DFT-HSE06 run on TlDyS2 [R-3m], electrons in the conduction band finished: highest power factor over relaxation time (300 K) = 14 ×10¹⁰ W/(m K² s), highest power factor over relaxation time (600 K) = 45 ×10¹⁰ W/(m K² s), highest power factor over relaxation time (900 K) = 86 ×10¹⁰ W/(m K² s)
HSE06 with spin–orbit coupling run on CaYCuS3 [Cmcm], hole-type charge carriers finished: highest power factor over relaxation time (300 K) = 8.7 ×10¹⁰ W/(m K² s), highest power factor over relaxation time (600 K) = 26 ×10¹⁰ W/(m K² s), highest power factor over relaxation time (900 K) = 41 ×10¹⁰ W/(m K² s)
r2SCAN with spin–orbit coupling run on 2H-copper scandium oxide [P63/mmc], electrons in the conduction band finished: highest power factor over relaxation time (with a coefficient of at least 100 microvolt per K, 300 K) = 15 ×10¹⁰ W/(m K² s)
HSE06 with spin–orbit coupling run on Ba5Sb2OSe [P4/mmm], electrons in the conduction band finished: highest power factor over relaxation time (300 K) = 7.0 ×10¹⁰ W/(m K² s), highest power factor over relaxation time (600 K) = 20 ×10¹⁰ W/(m K² s), highest power factor over relaxation time (900 K) = 35 ×10¹⁰ W/(m K² s)
r2SCAN with spin–orbit coupling run on tristrontium tungstate [Cc], hole-type charge carriers (remark: The holes are so heavy that they may hop rather than move in bands, which the calculation assumes) finished: highest power factor over relaxation time (900 K) = 1.6 ×10¹⁰ W/(m K² s)
HSE06 with spin–orbit coupling run on β-gallium(II) sulfide [P63/mmc], hole-type charge carriers finished: highest power factor over relaxation time (900 K) = 31 ×10¹⁰ W/(m K² s)
r2SCAN with spin–orbit coupling run on Ge3Te2Se [P-3m1], electrons (remark: The undoped crystal's own electrons and holes change the coefficient by 10 μV/K or more up to 10¹⁸ per cm³ at 300 K, up to 10¹⁹ at 600 K and up to 10²⁰ at 900 K, and the second set's often at heavier doping and lower temperature too. Those values, of which some even have their sign reversed, hang on the gap, and on giving electrons and holes the same relaxation time. r2SCAN usually makes a gap too narrow. HSE06 gives these bands a gap of 0.29 eV) finished: highest power factor over relaxation time (900 K) = 470 ×10¹⁰ W/(m K² s)
r2SCAN with spin–orbit coupling run on YInTeO6 [P-31c], hole-type charge carriers (remark: The holes are so heavy that they may hop rather than move in bands, which the calculation assumes) finished: highest power factor over relaxation time (300 K) = 17 ×10¹⁰ W/(m K² s)
HSE06 with spin–orbit coupling run on Zn5Se4S [P3m1], hole-type charge carriers finished: highest power factor over relaxation time (with a coefficient of at least 100 microvolt per K, 300 K) = 2.0 ×10¹⁰ W/(m K² s), highest power factor over relaxation time (with a coefficient of at least 100 microvolt per K, 600 K) = 11 ×10¹⁰ W/(m K² s)
HSE06 with spin–orbit coupling run on La4N2S3 [C2/m], hole-type charge carriers finished: highest power factor over relaxation time (with a coefficient of at least 100 microvolt per K, 300 K) = 7.9 ×10¹⁰ W/(m K² s)
HSE06 with spin–orbit coupling run on L21 Fe2NbAl, hole-type charge carriers finished: highest power factor over relaxation time (300 K) = 9.2 ×10¹⁰ W/(m K² s), highest power factor over relaxation time (600 K) = 35 ×10¹⁰ W/(m K² s), highest power factor over relaxation time (900 K) = 71 ×10¹⁰ W/(m K² s)
HSE06 with spin–orbit coupling run on Cs2Cd(SeO3)2 [R-3m], hole-type charge carriers (remark: The holes are so heavy that they may hop rather than move in bands, which the calculation assumes) finished: highest power factor over relaxation time (300 K) = 23 ×10¹⁰ W/(m K² s), highest power factor over relaxation time (600 K) = 23 ×10¹⁰ W/(m K² s), highest power factor over relaxation time (900 K) = 21 ×10¹⁰ W/(m K² s)